DFT results

Q: What does r2SCAN give for Au₇InGe₂ in I4/mmm, no. 139?
A: The 5d orbital population per Au atom (occupied states) is 9.7, the E_F-referenced center of mass of the occupied Au 5d partial DOS is -4.74 eV, the 5s orbital population per In atom (occupied states) is 1.3, the E_F-referenced center of mass of the occupied In 5s partial DOS is -6.23 eV, the 5p orbital population per In atom (occupied states) is 2.4 and the E_F-referenced center of mass of the occupied In 5p partial DOS is -4.17 eV.

Task: estimate the r2SCAN result for MnNi₄Pt₅ in Pmmm, no. 47.
Answer: 3d orbital population per Mn atom (occupied states) 5.5, E_F-referenced center of mass of the occupied Mn 3d partial DOS -3.06 eV, 3d orbital population per Ni atom (occupied states) 8.7, E_F-referenced center of mass of the occupied Ni 3d partial DOS -2.03 eV, 5d orbital population per Pt atom (occupied states) 9.0 and E_F-referenced center of mass of the occupied Pt 5d partial DOS -3.71 eV

Q: What does r2SCAN give for Ag₃SiF₇ in Cm, no. 8?
A: The 4d orbital population per Ag atom (occupied states) is 9.9, the occupied Ag 4d band center relative to the valence band maximum is -1.20 eV, the 3p orbital population per Si atom (occupied states) is 0.6, the occupied Si 3p band center relative to the valence band maximum is -6.67 eV, the 2p orbital population per F atom (occupied states) is 5.7 and the occupied F 2p band center relative to the valence band maximum is -4.41 eV.

Q: What does r2SCAN+rVV10 give for SbSe2 in R-3m?
A: The 5s orbital population per Sb atom (occupied states) is 1.8, the E_F-referenced center of mass of the occupied Sb 5s partial DOS is -9.18 eV, the 5p orbital population per Sb atom (occupied states) is 2.5, the 4p orbital population per Se atom (occupied states) is 4.4 and the E_F-referenced center of mass of the occupied Se 4p partial DOS is -2.77 eV.

Q: What does r2SCAN+rVV10 give for C₇H₅N₃O₆ in P1̄, no. 2?
A: The 2p orbital population per C atom (occupied states) is 2.8, the occupied C 2p band center relative to the valence band maximum is -4.28 eV, the 1s orbital population per H atom (occupied states) is 0.7, the occupied H 1s band center relative to the valence band maximum is -4.50 eV, the 2p orbital population per O atom (occupied states) is 4.3 and the occupied O 2p band center relative to the valence band maximum is -3.02 eV.

Task: estimate the r2SCAN+rVV10 result for Ra₂SiPo₂S₂ in P2₁/m, no. 11.
Answer: 3p orbital population per Si atom (occupied states) 2.4, 6p orbital population per Po atom (occupied states) 4.8, occupied Po 6p band center relative to the valence band maximum -1.48 eV, 3p orbital population per S atom (occupied states) 5.0 and occupied S 3p band center relative to the valence band maximum -2.77 eV

Task: estimate the r2SCAN result for KErO₂ in R3̄m, no. 166.
Answer: 3p orbital population per K atom (occupied states) 6.0, occupied K 3p band center relative to the valence band maximum -12.23 eV, 5d orbital population per Er atom (occupied states) 1.2, occupied Er 5d band center relative to the valence band maximum -1.69 eV, 2p orbital population per O atom (occupied states) 5.0 and occupied O 2p band center relative to the valence band maximum -1.13 eV

Task: estimate the r2SCAN result for Sc₄Pd₂ZnGa in R3̄m, no. 166.
Answer: 3d orbital population per Sc atom (occupied states) 1.8, E_F-referenced center of mass of the occupied Sc 3d partial DOS -2.04 eV, 4d orbital population per Pd atom (occupied states) 9.3, E_F-referenced center of mass of the occupied Pd 4d partial DOS -3.60 eV, 3d orbital population per Zn atom (occupied states) 9.9 and E_F-referenced center of mass of the occupied Zn 3d partial DOS -7.40 eV

Task: estimate the r2SCAN result for NdPdSn in Pnma, no. 62.
Answer: 5d orbital population per Nd atom (occupied states) 2.1, E_F-referenced center of mass of the occupied Nd 5d partial DOS -2.12 eV, 4d orbital population per Pd atom (occupied states) 9.3, E_F-referenced center of mass of the occupied Pd 4d partial DOS -3.12 eV, 5s orbital population per Sn atom (occupied states) 1.4 and E_F-referenced center of mass of the occupied Sn 5s partial DOS -7.55 eV

Task: estimate the r2SCAN+rVV10 result for C₁₂H₁₀Cl₂N₂S₂ in P2₁/c, no. 14.
Answer: 3p orbital population per S atom (occupied states) 3.7, occupied S 3p band center relative to the valence band maximum -3.53 eV, 3p orbital population per Cl atom (occupied states) 5.0 and occupied Cl 3p band center relative to the valence band maximum -3.86 eV

Task: estimate the r2SCAN+rVV10 result for BiMnSn₂Se₅ in Cmc2₁, no. 36.
Answer: 6s orbital population per Bi atom (occupied states) 1.9, E_F-referenced center of mass of the occupied Bi 6s partial DOS -10.42 eV, 6p orbital population per Bi atom (occupied states) 2.3, 3d orbital population per Mn atom (occupied states) 5.3, E_F-referenced center of mass of the occupied Mn 3d partial DOS -3.03 eV and 5s orbital population per Sn atom (occupied states) 1.8

Task: estimate the r2SCAN result for Sr₂MnIr₄Ge₃ in P4̄m2, no. 115.
Answer: 3d orbital population per Mn atom (occupied states) 5.5, E_F-referenced center of mass of the occupied Mn 3d partial DOS -3.01 eV, 5d orbital population per Ir atom (occupied states) 8.3, E_F-referenced center of mass of the occupied Ir 5d partial DOS -2.87 eV, 4s orbital population per Ge atom (occupied states) 1.5 and E_F-referenced center of mass of the occupied Ge 4s partial DOS -9.47 eV